Relaxed structures from a DFT study of SiH3 adsorbed on Si-terminated CoSi2(111) precovered with 3.4 (EtCp) per nm²

They can include metastable forms and reference structures, such as a clean host or a free molecule. Learned potentials proposed many of the starting structures, and made any amorphous part.

A slab (C35Co48H45Si96), relaxed in rev-vdW-DF2 with the first 72 atoms held:
224
Lattice="13.1029 0 0 -6.5515 11.3475 0 0 0 32.5" pbc="T T F"
Si 4.368 0 6
Si 10.919 0 6
Si 1.092 1.891 6
Si 7.643 1.891 6
Si -2.184 3.783 6
Si 4.368 3.783 6
Si 1.092 5.674 6
Si 7.643 5.674 6
Si -2.184 7.565 6
Si 4.368 7.565 6
Si -5.46 9.456 6
Si 1.092 9.456 6
Co 2.184 0 6.772
Co 8.735 0 6.772
Co -1.092 1.891 6.772
Co 5.46 1.891 6.772
Co 2.184 3.783 6.772
Co 8.735 3.783 6.772
Co -1.092 5.674 6.772
Co 5.459 5.674 6.772
Co -4.368 7.565 6.772
Co 2.184 7.565 6.772
Co -1.092 9.456 6.772
Co 5.459 9.456 6.772
Si 0 0 7.544
Si 6.551 0 7.544
Si 3.276 1.891 7.544
Si 9.827 1.891 7.544
Si 0 3.783 7.544
Si 6.551 3.783 7.544
Si -3.276 5.674 7.544
Si 3.276 5.674 7.544
Si 0 7.565 7.544
Si 6.551 7.565 7.544
Si -3.276 9.456 7.544
Si 3.276 9.456 7.544
Si 2.184 0 9.088
Si 8.735 0 9.088
Si -1.092 1.891 9.088
Si 5.46 1.891 9.088
Si 2.184 3.783 9.088
Si 8.735 3.783 9.088
Si -1.092 5.674 9.088
Si 5.459 5.674 9.088
Si -4.368 7.565 9.088
Si 2.184 7.565 9.088
Si -1.092 9.456 9.088
Si 5.459 9.456 9.088
Co 0 0 9.861
Co 6.551 0 9.861
Co 3.276 1.891 9.861
Co 9.827 1.891 9.861
Co 0 3.783 9.861
Co 6.551 3.783 9.861
Co -3.276 5.674 9.861
Co 3.276 5.674 9.861
Co 0 7.565 9.861
Co 6.551 7.565 9.861
Co -3.276 9.456 9.861
Co 3.276 9.456 9.861
Si 4.368 0 10.633
Si 10.919 0 10.633
Si 1.092 1.891 10.633
Si 7.643 1.891 10.633
Si -2.184 3.783 10.633
Si 4.368 3.783 10.633
Si 1.092 5.674 10.633
Si 7.643 5.674 10.633
Si -2.184 7.565 10.633
Si 4.368 7.565 10.633
Si -5.46 9.456 10.633
Si 1.092 9.456 10.633
Si -0.009 0.017 12.177
Si 3.246 1.907 12.187
Si 9.837 1.883 12.17
Si -0.015 3.789 12.171
Si 6.559 3.764 12.175
Si -3.253 5.655 12.175
Si 3.286 5.679 12.18
Si -0.056 7.558 12.176
Si 6.583 7.556 12.162
Si -3.267 9.434 12.168
Si 3.296 9.474 12.187
Si -0.006 11.336 12.178
Co 4.361 0.005 12.927
Co 7.64 1.87 12.939
Co 4.378 3.785 12.941
Co 7.665 5.648 12.916
Co 1.089 5.68 12.936
Co 4.415 7.573 12.927
Co 1.086 9.435 12.927
Co -5.449 9.467 12.903
Co 10.932 0.023 12.998
Co 1.044 1.912 12.998
Co 10.933 3.749 13.013
Co -2.235 7.551 13.082
Si 2.184 0.019 13.642
Si 2.202 7.569 13.623
Si 5.456 1.892 13.698
Si 8.742 3.748 13.669
Si 2.187 3.798 13.669
Si -1.079 5.653 13.675
Si 5.478 5.676 13.689
Si 8.662 7.559 13.743
Si -1.099 9.464 13.676
Si 5.475 9.476 13.7
Si 2.178 11.335 13.663
Si 11.995 1.889 13.851
Si 4.358 0.027 15.24
Si 7.671 5.586 15.191
Si 4.417 7.585 15.218
Si -5.432 9.539 15.163
Si 10.935 0.01 15.332
Si 7.656 1.873 15.251
Si 1.044 1.964 15.327
Si 4.426 3.835 15.254
Si 1.058 5.735 15.266
Si 1.013 9.423 15.253
Si -2.15 3.752 15.364
Si -2.466 7.583 15.43
Co 2.176 0.049 15.92
Co 2.221 3.849 15.935
Co 8.769 3.773 15.947
Co -1.155 5.751 15.93
Co 2.235 7.581 15.873
Co -1.202 9.418 15.95
Co 2.167 11.271 15.926
Co 5.469 1.909 16.008
Co 5.575 5.76 16.019
Co 5.56 9.427 16.02
Co 8.178 7.575 16.117
Co 11.965 1.896 16.347
Si 3.276 1.924 16.593
Si 3.347 5.717 16.579
Si 3.318 9.432 16.599
Si -0.05 11.296 16.596
Si 6.567 3.784 16.655
Si 0.046 3.935 16.73
Si 0.061 7.615 16.718
Si -6.512 11.316 16.658
Si 9.627 1.843 16.835
Si 9.753 5.694 16.765
Si -3.375 9.497 16.762
Si 6.16 7.604 17.267
C 8.263 7.618 18.176
C -1.096 2.504 18.294
C -0.51 1.162 18.427
H 7.872 1.483 18.4
C 9.153 6.404 18.51
C -4.011 8.862 18.524
C 0.375 7.639 18.637
H 4.196 7.61 18.648
C 8.909 1.721 18.714
H 11.016 2.735 18.69
C -0.028 3.492 18.657
H 11.928 0.378 18.804
H 1.212 5.522 18.751
H 8.551 5.596 18.948
H -4.631 9.684 18.921
C 0.82 1.363 19.034
H 2.822 3.923 19.023
H -0.677 7.46 18.952
C 5.239 7.558 19.013
H 7.489 7.588 18.965
C 1.25 6.536 19.127
C 1.1 2.691 19.185
H -0.345 4.366 19.236
H 3.075 10.966 19.194
H 1.488 0.545 19.306
H 8.519 3.866 19.337
H 0.477 9.833 19.278
H 5.418 5.326 19.42
C 0.895 8.83 19.366
C 9.545 0.655 19.523
H 3.718 1.623 19.549
C -2.965 6.983 19.466
C -3.019 8.34 19.512
C 8.973 2.913 19.591
H 5.54 9.727 19.637
C 2.329 3.291 19.79
C 5.596 6.341 19.777
C 5.661 8.675 19.891
H -1.578 9.873 19.854
H -2.317 6.362 20.091
C 2.093 7.016 20.079
C 3.337 2.286 20.343
C 1.851 8.439 20.265
C -2.298 9.267 20.437
H 2.016 3.994 20.585
H 2.853 6.439 20.61
C 9.971 1.189 20.704
C 9.61 2.598 20.761
H 4.201 2.808 20.781
H -3.037 10 20.814
C 6.221 6.699 20.94
C 6.258 8.156 21.004
H 2.888 1.656 21.127
H 3.532 9.451 21.122
H -1.258 4.285 21.216
H -0.829 7.884 21.286
C 2.47 9.257 21.356
H 1.972 10.237 21.4
H 10.497 0.653 21.497
H 6.844 4.765 21.594
C -1.601 8.593 21.616
H 9.408 4.472 21.759
H 6.714 8.729 21.815
C 9.923 3.51 21.907
C 6.758 5.787 21.999
C -1.675 3.757 22.087
H -1.121 2.811 22.194
H -2.329 8.045 22.235
H 7.779 6.107 22.275
H -1.105 9.341 22.252
H 2.966 7.626 22.729
C 2.4 8.569 22.726
H 9.518 3.076 22.84
H -1.478 4.37 22.979
H 4.869 5.408 23.019
H 1.361 8.339 23.003
C 5.879 5.773 23.258
H 2.828 9.216 23.507
H 5.777 6.783 23.682
H 6.306 5.12 24.033
